When tetrakis(dimethylamido)molybdenum adsorbed on Si(100)-2×1:H, with a single H on every dimer atom (1.18 nm² cell) is calculated with optB88-vdW//r²SCAN+rVV10 (remark: not checked against measurements; an electron probably moves on adsorption), the adsorption energy for molecular (undissociated) adsorption, negative if favourable is -0.93 eV.

When SiCl3N(CH3)2(ads) → N(CH3)2(ads) + SiCl3(ads) on C54-phase TiSi2(111) with Si termination is calculated with rev-vdW-DF2 (remark: this method missed its lab check; only an estimate, as no saddle converged), the activation barrier relative to the adsorbed reactant is 1.24 eV and the apparent activation barrier, referenced to the gas-phase reactant is 0.58 eV.

When the elementary step COOH* → CO2* + H* on the Al-terminated (110) surface of γ-TiAl is calculated with harmonic transition-state theory on rev-vdW-DF2 (remark: this method missed its lab check on barriers), the log10 k_f(200 °C) in s⁻¹ is 8.1, the log10 k_f(300 °C) in s⁻¹ is 9.0, the log10 k_f(400 °C) in s⁻¹ is 9.6 and the log10 of the reverse rate coefficient in s⁻¹ per surface site at 300 °C, for unit coverages of the reacting species is -1.0.

When an O atom (neighbours Ga at 1.86 Å (which has 3 O), Zn at 1.88 Å (4 O), In at 2.23 Å (6 O), Zn at 2.31 Å (5 O); 2.87 Å from the defect) at interstitial H (charge -1; as H on metal; nearest metals Ga at 1.6 Å, Zn at 2.4 Å, Ga at 3.3 Å, Zn at 3.4 Å and Zn at 3.5 Å) in a-InGaZnO4 (low density, 4.75 g/cc) is calculated with r2SCAN meta-GGA (remark: not checked against measurements; a learned potential made the glass; usually not the lowest form at this charge; without the cell's charged background, about 0.2 eV higher per unit of positive charge; with the core hole its sign may differ), the initial-state oxygen 1s core-electron binding energy minus its mean value in the film without defects is -0.07 eV and the change in the atom's initial-state O 1s binding energy on introducing the defect is -0.40 eV.

When Si–Cl bond cleavage in SiH3-Cl by H2O in aqueous solution (3 further explicit waters, in pure water, associative path) is calculated with ωB97M-V/SMD//B3LYP-D4 (remark: this method missed its lab check), the electronic energy change on forming the reactant complex from the isolated reactants is -12.9 kJ/mol, the electronic energy of the adduct intermediate relative to the separated reactants is -29.5 kJ/mol, the electronic energy of the second transition state (Si–Cl bond breaking with hydrogen transfer) with respect to the isolated reactants is -14.6 kJ/mol and the product complex (PC) electronic energy relative to infinitely separated reactants is -41.0 kJ/mol.

We ran r²SCAN+rVV10 on a 4-atom platinum nucleus on clean WC(0001) (W-terminated) (unreacted with the surface) (remark: this method missed its lab check; a larger cell may hold a lower, longer shape) and found that its energy of the heaped or upright form less the flat-lying form is 1.80 eV.

When the gas-phase reaction CH3CH2CH2CH3 → CH3CHCHCH3 + H2 is calculated with PBE0-D3(BJ) (remark: not checked against measurements), the reaction enthalpy at 298 K is 129.0 kJ/mol and the ΔS at 298 K and 1 bar is 123 J/(mol K).

When the aqueous [W(OH)5(H2O)]⁻ ion (octahedral, triplet) is calculated with ωB97M-V/SMD//B3LYP-D4 with 12 explicit outer waters, the average summed intrinsic atomic orbital charge of the outer-sphere waters is -0.41 e.

We ran r²SCAN ΔSCF on r²SCAN+rVV10 geometries on a surface Ru atom (bonded to 6 Al and 4 Ru, and to O of the adsorbate; level with the adsorbate-free surface's top heavy atom) beside intact adsorbed acetic acid on bare, unpassivated (110) RuAl (coverage 1.00 per nm²) (remark: its lab check passed, but had no case like this; its calibration, in a metal, may not carry over) and found that its Ru 3d5/2 BE (vs. E_F, one-point calibration to experiment) is 278.64 eV.

When gaseous AcOtBu (name: tert-butyl acetate) is calculated with binary-encounter-Bethe (BEB) theory on Hartree-Fock orbitals with an ωB97M-V threshold (remark: not checked against measurements), the total ionization cross section at an incident electron energy of 10 eV is 0.00646 Å², the total ionization cross section at an incident electron energy of 12 eV is 0.190 Å², the total ionization cross section at an incident electron energy of 15 eV is 1.01 Å², the total ionization cross section at an incident electron energy of 20 eV is 4.31 Å², the total ionization cross section at an incident electron energy of 30 eV is 10.0 Å² and the total ionization cross section at an incident electron energy of 50 eV is 15.3 Å².

When an isolated neutral I–Pt atom pair (lowest electronic state found, head-on collision, by centre-of-mass energy) is calculated with scalar-relativistic CCSD(T) (remark: not checked against measurements; lacks spin-orbit coupling, which matters here), the distance of closest approach at 1 eV is 1.944 Å, the distance of closest approach at 3 eV is 1.874 Å, the distance of closest approach at 10 eV is 1.725 Å, the distance of closest approach at 30 eV is 1.528 Å and the distance of closest approach at 100 eV is 1.273 Å.

We ran PBE0-D3(BJ)/SMD//B3LYP-D4 on the oxidative attack of HO2⁻ on the Si–Si bond of the SiHF2–SiH3 cluster model of Si in water (3 further explicit waters, etchant at 1 mol/L, multistep oxidation) (remark: this method missed its lab check; another path, with a much lower barrier, may be taken instead) and found that its Δ‡G at 25 °C (greatest increase from the reactants or any preceding local minimum) is 27.2 kJ/mol and its log10 of the reaction rate per bond in 1/s from the Eyring equation at 25 °C with 1 M etchant is 8.0.

When isolated Al adatom on an unsupported 1T-ZrS2 monolayer is calculated with HSE06 hybrid DFT (remark: a shallow level, mostly set by the cell's size; depends on the cell's size; such values missed their lab check), the E(+/0) - E_VBM is 1.80 eV, the donor ionization energy (+/0) is 0.26 eV and the (+1/0) charge transition level relative to the vacuum level is -5.31 eV.

When an O atom (bonded to 1 In and 3 Zn; 2.40 Å from the defect) at interstitial H (charge -1; as H on metal; nearest metals Zn at 1.6 Å, Zn at 1.9 Å, Zn at 2.1 Å, Zn at 2.3 Å and Zn at 3.0 Å) in amorphous In-Ga-Zn oxide (In:Ga:Zn = 2:1:3) is calculated with r2SCAN meta-GGA (remark: not checked against measurements; a learned potential made the glass; usually not the lowest form at this charge; without the cell's charged background, about 0.2 eV higher per unit of positive charge; with the core hole its sign may differ), the initial-state oxygen 1s core-electron binding energy minus its mean value in the film without defects is 0.31 eV and the change in the atom's initial-state O 1s binding energy on introducing the defect is -0.26 eV.

We ran r²SCAN (VASP) on substitutional B on the Al site at the (111) intrinsic stacking fault in aluminium antimonide (space group F-43m) (charge 0) (remark: not checked against measurements) and found that its E_seg at the site nearest the fault plane, negative for binding is 0.037 eV and its minimum segregation energy among sites near the fault, negative if attractive is -0.004 eV.

We ran RPBE on Sb on Co's site in B20 CoSi (space group P213) (remark: not checked against measurements) and found that its defect relaxation volume is 17.2 Å3, its slope of the defect formation energy versus biaxial strain in the (001) plane (tensile positive) is -269 meV/% and its strain coefficient of the formation energy for uniaxial stress along [100], tension positive is -96 meV/%.

When substitutional Cr on the Si site (Cr(Si)) in alpha-quartz silicon dioxide (space group P3221) (net spin 3 μB at charge -1 and 4 μB at charge -2, in a metastable form at charge -2) is calculated with HISS, the ΔQ in the one-dimensional configuration coordinate diagram (-1/-2) is 3.28 amu^½ Å and the largest atomic displacement between the -1 and -2 charge states is 0.35 Å.

When Cu on Ti's site in rutile TiO2 (space group P42/mnm) is calculated with HSE06 hybrid DFT, the nearest-neighbour distance d_NN of Cu (neighbour: O), charge -1 is 1.99 Å, the Cu dopant offset from the lattice site at q = -1 is 0.00 Å, the nearest-neighbour distance d_NN of Cu (neighbour: O), charge -2 is 2.01 Å, the Cu dopant offset from the lattice site at q = -2 is 0.00 Å, the nearest-neighbour distance d_NN of Cu (neighbour: O), charge -3 is 2.08 Å and the Cu dopant offset from the lattice site at q = -3 is 0.00 Å.

We ran r²SCAN+rVV10 on monoclinic Hf0.5Zr0.5O2 of space group P21/c doped with Al (12.5% of cation sites) and Ce (6.25% of cation sites), compensated by vacancies on 3.12% of O sites (stress-free, one quasi-random Hf13Zr13Al4Ce2O62 cell) and found that its average Born effective charge of Al is 3.35 e, its average Born effective charge of Hf is 5.10 e, its average Born effective charge of Zr is 5.24 e, its average Born effective charge of Ce is 5.24 e and its average Born effective charge of O is -2.55 e.

When a complex of substitutional C on the O site and substitutional Si on the Hf site (C(O)–Si(Hf)) in m-hafnium dioxide (in its lowest form at each charge) is calculated with HSE06 hybrid DFT (remark: the supercell may bias an open shell's anisotropy; not checked against measurements), the defect level E(+3/+2) − E_v, hydrostatic strain with ΔV/V₀ = -1.5% is 2.622 eV, the defect level E(+3/+2) − E_v, hydrostatic strain with ΔV/V₀ = +1.5% is 2.738 eV, the Fermi level above E_V at which the stable charge state changes between +3 and +2, with -2% biaxial strain in the (001) plane is 2.698 eV, the Fermi level above E_V at which the stable charge state changes between +3 and +2, with +2% biaxial strain in the (001) plane is 2.694 eV, the ε(+3/+2) − E_VBM under [100] uniaxial stress at -1% strain is 2.704 eV and the ε(+3/+2) − E_VBM under [100] uniaxial stress at +1% strain is 2.644 eV.

We ran PBEsol on rescaled r²SCAN geometries on a suspended (100)-oriented film, 0.66 nm in thickness, of tantalum monophosphide (space group I41md) (4 atomic layers) (remark: not checked against measurements) and found that its energy ΔE above the bulk crystalline phase (T = 0 K) is 0.874 eV per atom and its energy relative to bulk, normalised to the nominal surface area (T = 0 K) is 2.99 J m⁻².

We ran harmonic transition-state theory on r²SCAN+rVV10//rev-vdW-DF2 on the reaction Al(dmap)(CH3)* → Al(CH3)* + dmap* on Cu(111) (dmap: 1-dimethylamino-2-propoxide) (remark: the same calculation in rev-vdW-DF2 missed its lab check on barriers; the saddle has no imaginary mode on a rigid slab; DFT didn't follow the whole path) and found that its log10 k_f(200 °C) in s⁻¹ is -2.2, its log10 k_f(300 °C) in s⁻¹ is 0.3, its log10 k_f(400 °C) in s⁻¹ is 2.2 and its log10 of the reverse rate coefficient in s⁻¹ per surface site at 300 °C, for unit coverages of the reacting species is 6.7.

When a missing Si atom close to the HfO2/Si(001) heterointerface (1.7 Å into the Si from interface 1, the upper (001) face of Si against HfO2, at a site bonded to 4 Si) is calculated with HISS (remark: one site in one model; a metastable level in HSE06; not converged with the cell's size; the same calculation in HSE06 missed its lab check), the Fermi energy relative to the Si VBM at which charge states 0 and -1 are equally stable is 0.74 eV.

We ran HSE06 hybrid DFT on Na at an interstitial site (Na(i)) in monoclinic arsenic(III) selenide (remark: this charge state isn't settled) and found that its nearest-neighbour distance d_NN of Na (neighbour: As), charge -1 is 2.76 Å.